Relaxed structures from a DFT study of Mg on Ga's site at the Sb core of the 30° Shockley partial in GaSb (F-43m)

They can include metastable forms and reference structures, such as a clean host or a free molecule. Learned potentials proposed many of the starting structures, and made any amorphous part.

The defect in the dipole's cell (Ga287MgSb288, charge -1), relaxed in r2SCAN:
576
Lattice="23.1983 -21.2788 1.0439 21.9976 21.2788 -0.9209 0 0 17.3492" pbc="T T T"
Sb 13.515 10.183 -0.388
Ga 31.032 11.076 -0.304
Sb 18.606 6.642 -0.198
Sb 26.118 6.611 -0.162
Ga 21.116 7.513 -0.162
Ga 28.61 7.488 -0.219
Sb 28.57 10.129 -0.222
Sb 21.084 10.168 -0.175
Ga 23.591 11.046 -0.168
Ga 16.041 11.055 -0.248
Sb 16.067 13.719 -0.218
Ga 26.086 14.584 -0.161
Sb 23.703 3.078 -0.078
Ga 18.674 3.99 -0.127
Ga 26.195 3.963 -0.105
Sb 23.585 13.703 -0.13
Ga 18.591 14.595 -0.142
Sb 26.126 17.241 -0.082
Sb 18.66 17.253 -0.054
Ga 21.183 18.151 -0.025
Sb 14.028 -0.458 0.144
Ga 23.823 0.427 0.051
Ga 16.468 0.462 0.056
Ga 14.021 -3.115 0.302
Ga 29.064 -3.092 0.264
Sb 31.692 -7.499 0.433
Sb 34.227 -3.874 0.434
Mg 11.6 -6.912 0.471
Ga 34.209 -6.56 0.535
Sb 11.656 -4.201 0.509
Sb 8.973 -7.597 0.671
Ga 6.62 -3.137 0.773
Ga 36.774 -3.034 0.93
Sb 6.651 -0.454 0.935
Ga 4.217 0.477 1.047
Sb 44.599 -0.46 1.182
Ga 42.124 0.445 1.246
Sb 4.567 3.121 1.306
Sb 36.935 -0.39 1.406
Ga 7.12 3.997 1.377
Sb 7.178 6.657 1.479
Ga 37.318 4.058 1.621
Sb 37.355 6.695 1.655
Ga 9.716 7.504 1.691
Sb 12.359 3.051 1.831
Sb 34.832 3.223 1.826
Ga 32.363 7.583 1.8
Sb 32.347 10.219 1.82
Ga 12.255 11.1 1.753
Ga 14.866 3.979 1.947
Sb 14.81 6.639 1.862
Sb 29.89 6.639 1.939
Sb 17.309 10.177 1.935
Sb 10.356 -0.652 2.002
Ga 29.948 3.985 2.007
Sb 22.37 6.622 2.017
Ga 17.328 7.519 1.956
Ga 24.871 7.502 2.009
Sb 24.835 10.154 1.999
Ga 27.333 11.034 1.955
Ga 19.825 11.053 1.992
Sb 19.835 13.711 2.031
Sb 27.289 13.685 2.01
Sb 32.52 -0.432 2.132
Sb 19.94 3.09 2.066
Sb 27.464 3.089 2.067
Ga 22.441 3.969 2.078
Ga 22.346 14.594 2.051
Sb 22.404 17.251 2.137
Ga 24.914 18.146 2.114
Sb 25.13 -0.454 2.211
Ga 20.093 0.44 2.241
Ga 27.622 0.437 2.168
Ga 22.768 -17.267 2.348
Sb 17.608 -0.454 2.285
Ga 12.731 0.441 2.258
Sb 20.265 -18.168 2.381
Sb 22.834 -14.611 2.428
Ga 25.344 -13.725 2.44
Ga 22.831 -6.642 2.438
Sb 22.77 -3.988 2.369
Ga 17.745 -3.111 2.395
Ga 25.27 -3.106 2.374
Ga 17.848 -13.705 2.493
Sb 17.851 -11.056 2.516
Sb 25.369 -11.066 2.471
Ga 20.348 -10.176 2.471
Ga 27.883 -10.184 2.518
Sb 20.332 -7.523 2.452
Sb 27.878 -7.525 2.492
Sb 15.269 -4.014 2.471
Sb 30.352 -3.976 2.477
Ga 32.862 -3.049 2.529
Ga 15.313 -6.676 2.56
Ga 30.392 -6.635 2.574
Ga 10.357 -3.25 2.585
Sb 32.941 -11.094 2.684
Ga 12.869 -10.205 2.694
Sb 35.476 -7.498 2.739
Ga 34.81 0.711 2.661
Sb 12.865 -7.59 2.763
Ga 7.773 -6.728 2.837
Sb 7.856 -4.078 2.884
Ga 38.009 -6.653 2.983
Ga 8.109 0.465 2.993
Sb 38.066 -3.992 3.071
Ga 40.615 -3.128 3.168
Sb 3.053 -0.462 3.22
Ga 0.581 0.452 3.286
Sb 40.891 -0.474 3.4
Ga 38.425 0.393 3.502
Sb 8.428 3.079 3.532
Sb 38.541 3.083 3.731
Ga 10.997 3.888 3.922
Sb 10.993 6.579 3.893
Ga 36.122 7.541 3.857
Ga 33.627 4.175 3.987
Sb 33.591 6.781 3.98
Ga 13.514 7.503 4.005
Sb 13.515 10.182 3.951
Ga 31.099 11.063 4.016
Sb 18.595 6.628 4.142
Ga 28.636 7.523 4.112
Sb 28.601 10.172 4.111
Ga 16.037 11.062 4.092
Sb 16.056 13.728 4.125
Sb 16.148 3.087 4.159
Sb 31.21 3.094 4.159
Ga 18.662 3.971 4.214
Ga 26.204 3.972 4.23
Sb 26.142 6.626 4.172
Ga 21.107 7.507 4.178
Sb 21.081 10.163 4.163
Ga 23.588 11.046 4.171
Sb 23.584 13.704 4.214
Ga 18.581 14.595 4.203
Ga 26.082 14.592 4.189
Ga 31.277 0.414 4.311
Sb 23.713 3.087 4.256
Sb 18.64 17.253 4.297
Sb 26.161 17.252 4.252
Ga 21.161 18.149 4.32
Sb 21.393 -0.451 4.395
Sb 28.807 -0.453 4.392
Ga 16.288 0.44 4.423
Ga 23.878 0.437 4.372
Sb 24.001 -18.163 4.51
Ga 26.522 -17.262 4.526
Ga 21.509 -3.104 4.529
Sb 13.788 -0.484 4.537
Ga 19.023 -17.273 4.569
Sb 19.085 -14.615 4.641
Sb 26.596 -14.605 4.613
Ga 21.584 -13.725 4.606
Sb 21.601 -11.068 4.636
Ga 24.106 -10.183 4.636
Sb 24.092 -7.527 4.616
Ga 19.095 -6.649 4.634
Ga 26.6 -6.648 4.645
Sb 19.021 -3.996 4.559
Sb 26.544 -3.994 4.566
Ga 14.006 -3.138 4.635
Ga 29.049 -3.097 4.608
Ga 29.118 -13.721 4.681
Sb 29.156 -11.057 4.702
Ga 16.607 -10.182 4.701
Sb 16.611 -7.533 4.695
Sb 14.132 -11.115 4.806
Ga 31.682 -10.175 4.825
Sb 31.698 -7.498 4.768
Sb 11.518 -3.988 4.85
Sb 34.246 -3.877 4.767
Ga 11.567 -6.665 4.863
Ga 34.218 -6.562 4.868
Sb 9.074 -7.569 4.973
Ga 6.68 -3.149 5.094
Ga 36.817 -3.08 5.245
Sb 6.919 -0.478 5.209
Ga 34.9 0.702 5.174
Ga 4.421 0.45 5.338
Sb 44.513 -0.461 5.554
Ga 42.036 0.445 5.634
Sb 4.595 3.11 5.633
Sb 37.184 -0.463 5.688
Ga 7.136 3.985 5.697
Sb 7.19 6.649 5.805
Ga 37.351 4.049 5.922
Sb 37.374 6.681 5.998
Ga 9.722 7.503 6.022
Sb 34.876 3.199 6.075
Ga 12.253 11.102 6.09
Sb 12.318 3.023 6.186
Sb 14.796 6.617 6.205
Ga 32.358 7.581 6.184
Sb 32.342 10.216 6.185
Ga 14.844 3.949 6.292
Ga 29.94 3.99 6.306
Sb 29.883 6.644 6.277
Ga 17.317 7.505 6.294
Ga 24.878 7.504 6.34
Sb 17.304 10.167 6.269
Sb 24.842 10.157 6.333
Ga 19.822 11.045 6.329
Ga 27.342 11.034 6.292
Sb 27.325 13.684 6.334
Sb 32.748 -0.375 6.412
Sb 19.946 3.09 6.401
Sb 27.457 3.091 6.407
Ga 22.446 3.971 6.414
Sb 22.377 6.624 6.351
Sb 19.835 13.703 6.367
Ga 22.344 14.593 6.388
Ga 24.922 18.154 6.437
Ga 20.119 0.439 6.536
Sb 22.412 17.25 6.464
Sb 17.641 -0.46 6.555
Sb 25.096 -0.456 6.577
Ga 27.574 0.438 6.551
Sb 20.25 -18.168 6.723
Ga 22.758 -17.267 6.691
Sb 22.77 -3.989 6.712
Ga 17.754 -3.115 6.716
Ga 25.268 -3.107 6.715
Sb 22.83 -14.611 6.767
Ga 17.861 -13.708 6.827
Ga 25.339 -13.717 6.78
Sb 25.373 -11.059 6.808
Ga 20.358 -10.179 6.813
Sb 20.345 -7.526 6.803
Sb 27.891 -7.514 6.827
Ga 22.84 -6.643 6.784
Sb 15.274 -4.018 6.795
Sb 30.377 -3.954 6.808
Ga 12.567 0.414 6.758
Sb 17.862 -11.06 6.859
Ga 27.888 -10.175 6.859
Ga 15.325 -6.673 6.854
Ga 30.408 -6.619 6.907
Ga 32.891 -3.011 6.851
Sb 32.941 -11.096 7.021
Ga 12.857 -10.227 6.96
Sb 12.841 -7.588 6.972
Sb 35.469 -7.498 7.081
Ga 10.314 -3.267 7.131
Ga 7.825 -6.731 7.169
Ga 37.998 -6.648 7.334
Sb 7.821 -4.088 7.259
Sb 38.045 -3.985 7.439
Ga 40.59 -3.119 7.519
Sb 3.109 -0.453 7.481
Ga 7.941 0.475 7.498
Ga 0.634 0.454 7.564
Sb 10.291 -0.674 7.751
Sb 40.771 -0.457 7.796
Ga 38.285 0.473 7.943
Sb 8.393 3.089 7.887
Sb 38.518 3.128 8.085
Sb 10.982 6.581 8.234
Ga 36.116 7.56 8.18
Ga 10.976 3.894 8.271
Ga 33.644 4.012 8.298
Sb 33.629 6.668 8.306
Ga 13.506 7.502 8.342
Sb 13.513 10.18 8.286
Ga 16.038 11.053 8.427
Ga 31.082 11.069 8.365
Sb 16.168 3.083 8.495
Sb 31.177 3.124 8.485
Ga 18.669 3.981 8.548
Sb 18.604 6.635 8.477
Sb 26.132 6.626 8.513
Ga 21.115 7.511 8.513
Ga 28.628 7.509 8.455
Sb 21.085 10.166 8.5
Sb 28.595 10.16 8.452
Ga 23.593 11.046 8.507
Sb 16.062 13.717 8.457
Sb 23.591 13.703 8.546
Ga 18.584 14.594 8.533
Ga 26.095 14.585 8.515
Ga 31.406 0.482 8.555
Sb 23.709 3.085 8.597
Ga 26.202 3.974 8.57
Sb 26.123 17.242 8.593
Sb 18.658 17.252 8.622
Sb 21.338 -0.452 8.746
Sb 28.914 -0.442 8.689
Ga 16.458 0.443 8.731
Ga 23.827 0.432 8.726
Ga 21.182 18.152 8.65
Sb 24.012 -18.162 8.839
Sb 14.016 -0.489 8.822
Ga 19.023 -17.273 8.915
Ga 26.533 -17.264 8.852
Sb 26.601 -14.607 8.942
Ga 21.586 -13.726 8.946
Sb 19.004 -3.991 8.899
Sb 26.557 -3.983 8.901
Ga 21.496 -3.105 8.866
Ga 29.067 -3.091 8.939
Sb 19.086 -14.616 8.982
Ga 29.126 -13.732 9.012
Sb 21.611 -11.07 8.974
Sb 29.157 -11.065 9.038
Ga 16.598 -10.189 9.035
Ga 24.115 -10.181 8.975
Sb 16.575 -7.536 9.024
Sb 24.112 -7.524 8.953
Ga 19.068 -6.647 8.962
Ga 26.617 -6.639 8.981
Ga 14.037 -3.155 8.976
Sb 14.101 -11.072 9.13
Sb 31.692 -7.499 9.108
Sb 34.227 -3.875 9.108
Ga 31.68 -10.177 9.161
Ga 11.615 -6.836 9.171
Ga 34.209 -6.56 9.21
Sb 11.626 -4.221 9.182
Sb 9.079 -7.579 9.322
Ga 6.616 -3.137 9.449
Ga 36.774 -3.036 9.605
Sb 6.654 -0.456 9.609
Ga 4.219 0.478 9.722
Sb 44.599 -0.46 9.857
Ga 42.124 0.444 9.921
Sb 4.569 3.12 9.981
Sb 36.935 -0.392 10.082
Ga 7.124 3.988 10.051
Sb 7.179 6.651 10.153
Ga 37.323 4.043 10.292
Sb 37.365 6.677 10.323
Ga 9.715 7.502 10.365
Ga 12.253 11.099 10.427
Sb 12.358 3.041 10.504
Sb 34.834 3.221 10.502
Sb 14.809 6.634 10.536
Ga 32.367 7.571 10.477
Sb 32.345 10.208 10.507
Ga 14.864 3.973 10.621
Sb 29.891 6.64 10.615
Ga 17.327 7.515 10.63
Sb 17.307 10.175 10.609
Ga 27.344 11.038 10.631
Sb 10.368 -0.682 10.679
Sb 19.941 3.09 10.741
Sb 27.465 3.091 10.741
Ga 29.95 3.985 10.681
Sb 22.374 6.625 10.691
Ga 24.877 7.506 10.683
Sb 24.843 10.159 10.672
Ga 19.823 11.051 10.665
Sb 19.831 13.71 10.702
Sb 27.333 13.689 10.664
Ga 22.34 14.594 10.72
Sb 32.52 -0.433 10.807
Ga 27.623 0.438 10.842
Ga 22.443 3.971 10.752
Sb 22.403 17.252 10.811
Ga 24.913 18.149 10.79
Sb 25.132 -0.452 10.885
Ga 12.735 0.431 10.937
Ga 20.093 0.44 10.915
Ga 22.768 -17.268 11.024
Sb 22.773 -3.987 11.043
Ga 25.273 -3.104 11.048
Sb 17.608 -0.454 10.962
Sb 20.265 -18.17 11.058
Sb 22.836 -14.613 11.105
Ga 25.345 -13.725 11.116
Sb 25.371 -11.067 11.148
Ga 20.358 -10.18 11.143
Sb 20.35 -7.526 11.118
Ga 22.844 -6.641 11.108
Ga 17.753 -3.109 11.068
Ga 17.855 -13.712 11.165
Sb 17.862 -11.064 11.19
Ga 27.885 -10.184 11.194
Sb 27.881 -7.525 11.168
Ga 15.321 -6.668 11.204
Sb 15.272 -4.012 11.157
Sb 30.353 -3.976 11.152
Ga 32.862 -3.049 11.205
Ga 12.859 -10.225 11.333
Sb 12.84 -7.584 11.345
Ga 30.394 -6.635 11.25
Ga 10.346 -3.272 11.297
Ga 34.81 0.709 11.337
Sb 32.939 -11.096 11.359
Sb 35.474 -7.499 11.415
Ga 7.835 -6.72 11.519
Sb 7.846 -4.074 11.566
Ga 38.006 -6.653 11.659
Sb 38.064 -3.992 11.747
Ga 8.114 0.448 11.671
Ga 40.614 -3.128 11.843
Sb 3.052 -0.46 11.894
Ga 0.58 0.453 11.961
Sb 40.89 -0.473 12.075
Ga 38.424 0.393 12.179
Sb 8.433 3.067 12.206
Sb 38.54 3.083 12.411
Ga 36.123 7.539 12.508
Ga 10.999 3.886 12.596
Sb 10.993 6.577 12.566
Sb 13.515 10.182 12.624
Ga 33.627 4.177 12.663
Sb 33.592 6.783 12.659
Ga 13.514 7.502 12.677
Ga 31.102 11.064 12.708
Sb 16.149 3.088 12.834
Sb 31.21 3.095 12.834
Sb 18.596 6.629 12.815
Sb 26.143 6.627 12.848
Ga 28.638 7.524 12.79
Sb 21.082 10.164 12.835
Sb 28.603 10.173 12.79
Ga 23.589 11.047 12.842
Ga 16.037 11.062 12.765
Sb 16.056 13.728 12.799
Ga 26.086 14.592 12.839
Sb 23.714 3.088 12.931
Ga 18.663 3.972 12.889
Ga 26.205 3.973 12.905
Ga 21.107 7.507 12.851
Sb 23.586 13.705 12.873
Ga 18.58 14.596 12.876
Sb 26.161 17.251 12.925
Ga 23.879 0.437 13.046
Ga 31.277 0.414 12.986
Sb 18.639 17.254 12.972
Ga 21.161 18.15 12.994
Sb 28.807 -0.452 13.067
Sb 21.394 -0.45 13.069
Ga 16.288 0.441 13.102
Sb 24.001 -18.162 13.186
Ga 19.023 -17.272 13.245
Ga 26.522 -17.262 13.202
Sb 19.022 -3.993 13.234
Sb 26.544 -3.993 13.241
Ga 21.509 -3.103 13.202
Sb 13.789 -0.482 13.219
Sb 19.085 -14.615 13.318
Sb 26.596 -14.605 13.289
Ga 21.584 -13.724 13.281
Sb 21.601 -11.067 13.313
Ga 24.106 -10.183 13.311
Sb 16.623 -7.535 13.339
Sb 24.092 -7.527 13.293
Ga 19.103 -6.647 13.284
Ga 26.6 -6.648 13.321
Ga 14.008 -3.136 13.325
Ga 29.049 -3.097 13.283
Ga 29.119 -13.722 13.354
Sb 29.156 -11.058 13.377
Ga 16.611 -10.185 13.367
Sb 31.698 -7.498 13.444
Sb 34.246 -3.876 13.443
Sb 14.135 -11.118 13.451
Ga 31.681 -10.175 13.5
Ga 11.575 -6.669 13.498
Ga 34.218 -6.562 13.544
Sb 11.522 -3.99 13.545
Sb 9.081 -7.568 13.674
Ga 6.68 -3.151 13.791
Ga 34.9 0.705 13.849
Ga 36.816 -3.078 13.921
Sb 6.917 -0.479 13.888
Ga 4.42 0.45 14.012
Sb 44.512 -0.46 14.228
Ga 42.035 0.448 14.309
Sb 4.596 3.11 14.307
Sb 37.182 -0.461 14.365
Ga 7.137 3.985 14.367
Sb 7.191 6.649 14.476
Ga 37.346 4.064 14.595
Sb 37.364 6.699 14.669
Ga 9.723 7.503 14.696
Sb 34.875 3.202 14.751
Ga 12.254 11.102 14.765
Sb 12.321 3.033 14.859
Sb 14.798 6.622 14.878
Ga 32.357 7.599 14.862
Sb 17.306 10.169 14.943
Sb 32.348 10.233 14.876
Ga 14.847 3.956 14.966
Ga 29.94 3.991 14.98
Sb 22.374 6.623 15.025
Sb 29.885 6.645 14.954
Ga 17.319 7.508 14.968
Ga 24.875 7.501 15.014
Sb 24.836 10.153 15.006
Ga 19.824 11.046 15.001
Ga 27.334 11.032 14.969
Sb 19.839 13.704 15.037
Sb 27.292 13.682 14.991
Sb 32.747 -0.374 15.087
Sb 19.947 3.091 15.076
Sb 27.457 3.091 15.082
Ga 22.446 3.97 15.088
Ga 22.35 14.592 15.055
Sb 22.413 17.25 15.137
Ga 24.923 18.152 15.113
Sb 17.644 -0.456 15.232
Ga 20.121 0.441 15.211
Ga 27.573 0.437 15.225
Sb 25.095 -0.457 15.251
Sb 20.249 -18.166 15.4
Ga 22.757 -17.265 15.366
Sb 22.828 -14.609 15.444
Sb 22.766 -3.989 15.387
Ga 17.748 -3.112 15.391
Ga 25.266 -3.108 15.389
Ga 12.565 0.428 15.437
Ga 17.855 -13.702 15.5
Ga 25.338 -13.716 15.455
Sb 17.854 -11.054 15.535
Sb 25.37 -11.058 15.484
Ga 20.35 -10.174 15.486
Ga 27.886 -10.175 15.533
Sb 12.908 -7.601 15.539
Sb 20.328 -7.522 15.474
Sb 27.888 -7.514 15.504
Ga 15.348 -6.677 15.491
Ga 22.827 -6.643 15.456
Sb 15.274 -4.016 15.482
Sb 30.376 -3.953 15.483
Ga 32.89 -3.01 15.526
Ga 12.874 -10.216 15.598
Ga 30.406 -6.619 15.583
Sb 32.942 -11.096 15.695
Sb 35.47 -7.497 15.756
Ga 10.33 -3.243 15.843
Ga 7.784 -6.741 15.866
Sb 7.835 -4.093 15.941
Ga 38 -6.647 16.009
Sb 38.045 -3.984 16.114
Ga 40.59 -3.115 16.194
Sb 3.108 -0.454 16.155
Ga 0.634 0.454 16.238
Ga 7.932 0.492 16.175
Sb 10.282 -0.644 16.425
Sb 40.768 -0.452 16.471
Ga 38.282 0.484 16.617
Sb 8.389 3.102 16.563
Sb 38.512 3.141 16.76
Ga 10.976 3.899 16.946
Sb 10.983 6.585 16.909
Ga 36.109 7.585 16.856
Ga 33.642 4.02 16.973
Sb 33.627 6.675 16.982
Ga 13.508 7.505 17.016
Ga 31.404 0.483 17.23
Sb 16.174 3.098 17.169
Sb 31.177 3.126 17.16
Sb 21.336 -0.455 17.421
Sb 28.912 -0.443 17.364
Sb 24.012 -18.162 17.513
Ga 26.533 -17.264 17.526
Ga 21.49 -3.107 17.541
Ga 19.019 -17.266 17.59
Sb 26.601 -14.606 17.615
Ga 21.58 -13.722 17.621
Sb 21.602 -11.065 17.65
Ga 24.108 -10.18 17.65
Sb 24.099 -7.523 17.628
Ga 19.05 -6.648 17.64
Sb 19 -3.992 17.574
Sb 26.554 -3.984 17.576
Sb 19.078 -14.609 17.658
Ga 29.126 -13.731 17.684
Sb 29.157 -11.064 17.711
Ga 16.584 -10.178 17.711
Sb 16.555 -7.527 17.702
Ga 26.607 -6.641 17.655
Sb 14.084 -11.047 17.806
Ga 31.68 -10.177 17.835
